Computed values

At the HSE06 + Boltzmann transport with a constant mean free path level, YPdGa (space group Pnma, orthorhombic) (crystal structure from r2SCAN, cell edges b, a, c in order of increasing length) (remark: the same calculation in r2SCAN missed its lab check) shows a weak-field ordinary Hall coefficient at 295 K with the magnetic field along the a axis of -0.724 ×10⁻¹⁰ m³/C, an ordinary R_H (B ∥ b, B → 0, 295 K) of -1.75 ×10⁻¹⁰ m³/C, a 295 K low-field ordinary Hall coefficient (B along c, electrons negative, holes positive) of -0.348 ×10⁻¹⁰ m³/C and an orientationally averaged weak-field ordinary Hall coefficient at 295 K of -0.941 ×10⁻¹⁰ m³/C.

According to HSE06 + Boltzmann transport with a constant relaxation time, Li4Sr3Sb4 (space group Immm) (r2SCAN structure, axes a < b < c) (remark: the same calculation in r2SCAN missed its lab check on Hall coefficients for a constant mean free path; without dispersion, so weakly bound layers or chains may lie too far apart; its Fermi surface is small, so slight doping could change this greatly; a component's sign depends on the scattering that is assumed; so anisotropic that a polycrystal's value can lie far from the mean) has a weak-field ordinary Hall coefficient at 295 K with the magnetic field along the a axis of 116 ×10⁻¹⁰ m³/C, an ordinary R_H (B ∥ b, B → 0, 295 K) of 449 ×10⁻¹⁰ m³/C, a 295 K low-field ordinary Hall coefficient (B along c, electrons negative, holes positive) of 201 ×10⁻¹⁰ m³/C and an orientationally averaged weak-field ordinary Hall coefficient at 295 K of 255 ×10⁻¹⁰ m³/C.

At the PBEsol + Boltzmann transport with a constant relaxation time level, Mg3Pt (space group P63/mmc, hexagonal) (r2SCAN-relaxed structure) (remark: the same calculation in r2SCAN missed its lab check on Hall coefficients for a constant mean free path; a component's sign depends on the scattering that is assumed) shows a weak-field ordinary Hall coefficient at 295 K with the magnetic field along the a axis of 0.777 ×10⁻¹⁰ m³/C, a 295 K low-field ordinary Hall coefficient (B along c, electrons negative, holes positive) of 2.25 ×10⁻¹⁰ m³/C and an orientationally averaged weak-field ordinary Hall coefficient at 295 K of 1.27 ×10⁻¹⁰ m³/C.

According to PBEsol + Boltzmann transport with a constant relaxation time, Y3AlC3 (space group Pmma) (r2SCAN structure, axes b < a < c) (remark: the same calculation in r2SCAN missed its lab check on Hall coefficients for a constant mean free path; without dispersion, so weakly bound layers or chains may lie too far apart; the mean Hall coefficient's sign depends on the scattering that is assumed; so anisotropic that a polycrystal's value can lie far from the mean) has a weak-field ordinary Hall coefficient at 295 K with the magnetic field along the a axis of -0.242 ×10⁻¹⁰ m³/C, an ordinary R_H (B ∥ b, B → 0, 295 K) of -7.30 ×10⁻¹⁰ m³/C, a 295 K low-field ordinary Hall coefficient (B along c, electrons negative, holes positive) of -0.037 ×10⁻¹⁰ m³/C and an orientationally averaged weak-field ordinary Hall coefficient at 295 K of -2.53 ×10⁻¹⁰ m³/C.

According to r2SCAN + spin-orbit coupling + Boltzmann transport with a constant relaxation time, Pd5HgSe (space group P4/mmm, tetragonal) (r2SCAN-relaxed structure) (remark: the same calculation in r2SCAN missed its lab check on Hall coefficients for a constant mean free path; a component's sign depends on the scattering that is assumed) has a weak-field ordinary Hall coefficient at 295 K with the magnetic field along the a axis of 4.54 ×10⁻¹⁰ m³/C, a 295 K low-field ordinary Hall coefficient (B along c, electrons negative, holes positive) of 0.800 ×10⁻¹⁰ m³/C and an orientationally averaged weak-field ordinary Hall coefficient at 295 K of 3.29 ×10⁻¹⁰ m³/C.

At the PBEsol + Boltzmann transport with a constant relaxation time level, C14 Laves phase KAu2 (space group P63/mmc) (r2SCAN structure) (remark: the same calculation in r2SCAN missed its lab check on Hall coefficients for a constant mean free path) shows a weak-field ordinary Hall coefficient at 295 K with the magnetic field along the a axis of -1.23 ×10⁻¹⁰ m³/C, a 295 K low-field ordinary Hall coefficient (B along c, electrons negative, holes positive) of -2.89 ×10⁻¹⁰ m³/C and an orientationally averaged weak-field ordinary Hall coefficient at 295 K of -1.78 ×10⁻¹⁰ m³/C.

According to r2SCAN + spin-orbit coupling + Boltzmann transport with a constant mean free path, BaIr2In9 (space group P6/mmm) (r2SCAN structure) (remark: the same calculation in r2SCAN missed its lab check) has a weak-field ordinary Hall coefficient at 295 K with the magnetic field along the a axis of 17.0 ×10⁻¹⁰ m³/C, a 295 K low-field ordinary Hall coefficient (B along c, electrons negative, holes positive) of 1.76 ×10⁻¹⁰ m³/C and an orientationally averaged weak-field ordinary Hall coefficient at 295 K of 11.9 ×10⁻¹⁰ m³/C.

At the HSE06 + Boltzmann transport with a constant relaxation time level, AgMo6Te6 (space group C2/m, monoclinic) (structure optimized with r2SCAN, axes chosen so that a > c > b) (remark: the same calculation in r2SCAN missed its lab check on Hall coefficients for a constant mean free path; without dispersion, so weakly bound layers or chains may lie too far apart; the mean Hall coefficient's sign depends on the scattering that is assumed; so anisotropic that a polycrystal's value can lie far from the mean) shows an orientationally averaged weak-field ordinary Hall coefficient at 295 K of 1.46 ×10⁻¹⁰ m³/C.

According to PBEsol + Boltzmann transport with a constant mean free path, Pt7Cu (space group Fm-3m, cubic) (r2SCAN-relaxed structure) (remark: the same calculation in r2SCAN missed its lab check; the mean Hall coefficient's sign depends on the scattering that is assumed) has a low-field Hall coefficient R_0 at T = 295 K of 0.165 ×10⁻¹⁰ m³/C.

According to PBEsol + Boltzmann transport with a constant mean free path, Ca2Pd2In (space group C2/c, monoclinic) (structure optimized with r2SCAN, axes chosen so that a > c > b) (remark: the same calculation in r2SCAN missed its lab check; the mean Hall coefficient's sign depends on the scattering that is assumed) has an orientationally averaged weak-field ordinary Hall coefficient at 295 K of -0.609 ×10⁻¹⁰ m³/C.

According to LAK + Boltzmann transport with a constant mean free path, Nb3Rh (space group Pm-3n) (r2SCAN structure) (remark: the same calculation in r2SCAN missed its lab check) has a low-field Hall coefficient R_0 at T = 295 K of 1.03 ×10⁻¹⁰ m³/C.

At the PBEsol + Boltzmann transport with a constant relaxation time level, ScNiGe (space group Pnma) (r2SCAN structure, axes b < a < c) (remark: the same calculation in r2SCAN missed its lab check on Hall coefficients for a constant mean free path; so anisotropic that a polycrystal's value can lie far from the mean) shows a weak-field ordinary Hall coefficient at 295 K with the magnetic field along the a axis of 5.86 ×10⁻¹⁰ m³/C, an ordinary R_H (B ∥ b, B → 0, 295 K) of 1.24 ×10⁻¹⁰ m³/C, a 295 K low-field ordinary Hall coefficient (B along c, electrons negative, holes positive) of 2.17 ×10⁻¹⁰ m³/C and an orientationally averaged weak-field ordinary Hall coefficient at 295 K of 3.09 ×10⁻¹⁰ m³/C.

At the PBEsol + Boltzmann transport with a constant relaxation time level, Fe3Al2Si4 (space group Cmcm, orthorhombic) (r2SCAN-relaxed structure, a < c < b) (remark: the same calculation in r2SCAN missed its lab check on Hall coefficients for a constant mean free path; so anisotropic that a polycrystal's value can lie far from the mean) shows a weak-field ordinary Hall coefficient at 295 K with the magnetic field along the a axis of 45.8 ×10⁻¹⁰ m³/C, an ordinary R_H (B ∥ b, B → 0, 295 K) of 5.22 ×10⁻¹⁰ m³/C, a 295 K low-field ordinary Hall coefficient (B along c, electrons negative, holes positive) of 5.58 ×10⁻¹⁰ m³/C and an orientationally averaged weak-field ordinary Hall coefficient at 295 K of 18.9 ×10⁻¹⁰ m³/C.

At the PBEsol + Boltzmann transport with a constant relaxation time level, YPd2Al (space group P63/mmc) (r2SCAN structure) (remark: the same calculation in r2SCAN missed its lab check on Hall coefficients for a constant mean free path; the mean Hall coefficient's sign depends on the scattering that is assumed) shows a weak-field ordinary Hall coefficient at 295 K with the magnetic field along the a axis of 0.265 ×10⁻¹⁰ m³/C, a 295 K low-field ordinary Hall coefficient (B along c, electrons negative, holes positive) of 0.368 ×10⁻¹⁰ m³/C and an orientationally averaged weak-field ordinary Hall coefficient at 295 K of 0.300 ×10⁻¹⁰ m³/C.

According to PBEsol + Boltzmann transport with a constant relaxation time, YMgCu4 (space group F-43m, cubic) (r2SCAN-relaxed structure) (remark: the same calculation in r2SCAN missed its lab check on Hall coefficients for a constant mean free path) has a low-field Hall coefficient R_0 at T = 295 K of -1.62 ×10⁻¹⁰ m³/C.

At the r2SCAN + Boltzmann transport with a constant mean free path level, YPd2O4 (space group I41/a, tetragonal) (r2SCAN-relaxed structure) (remark: this method missed its lab check; the mean Hall coefficient's sign depends on the scattering that is assumed; so anisotropic that a polycrystal's value can lie far from the mean; numerically unsure, as it hardly conducts in one direction) shows a weak-field ordinary Hall coefficient at 295 K with the magnetic field along the a axis of 4.62 ×10⁻¹⁰ m³/C, a 295 K low-field ordinary Hall coefficient (B along c, electrons negative, holes positive) of 0.401 ×10⁻¹⁰ m³/C and an orientationally averaged weak-field ordinary Hall coefficient at 295 K of 3.21 ×10⁻¹⁰ m³/C.